Computed values

| Compound | Symmetry | Case | Method | Remark | Result |
|---|---|---|---|---|---|
| BaLa$_{2}$Se$_{3}$ | P$\bar{3}$m1, #164 | - | HSE06 | - | lowest optical-branch frequency at the BZ center (negative for an imaginary mode) 71.18 cm-1 |
| K$_{2}$SbO$_{3}$F | I4mm, #107 | - | r2SCAN | - | lowest optical-branch frequency at the BZ center (negative for an imaginary mode) 132.7 cm-1; mean electronic dielectric constant ε$_{∞}$ 2.995; n$_{avg}$ (long-wavelength limit, mean over directions) 1.730; birefringence Δn (n$_{e}$ − n$_{o}$) -0.135 |
| CaLiYIn | F$\bar{4}$3m, #216 | on the lattice of CaLiScIn | PBEsol | - | lowest optical-branch frequency at the BZ center (negative for an imaginary mode) 132.6 cm-1 |
| InAlPAs | Pmm2, #25 | on the lattice of InGaPAs | PBEsol | - | lowest optical-branch frequency at the BZ center (negative for an imaginary mode) 44.87 cm-1 |
| CdGaSbTe | R3m | +0.75% biaxial strain in the (0001) plane | LDA | - | lowest optical-branch frequency at the BZ center (negative for an imaginary mode) 34.42 cm-1 |
| WNi$_{3}$Ga$_{2}$ | P4/mmm, #123 | - | SevenNet-0 (machine-learned potential) | doubtful: it relaxed to a cell whose proportions differ from the given one's by over 8% | lowest optical-branch frequency at the BZ center (negative for an imaginary mode) 90.73 cm-1 |
| Cd$_{2}$Zn$_{3}$S$_{3}$Se$_{2}$ | Imm2, #44 | +1% biaxial strain in the (010) plane | PBEsol | - | lowest optical-branch frequency at the BZ center (negative for an imaginary mode) 43.17 cm-1 |
| K$_{2}$SnHfSe$_{4}$ | P2/m, #10 | - | r2SCAN | - | lowest optical-branch frequency at the BZ center (negative for an imaginary mode) 52.03 cm-1 |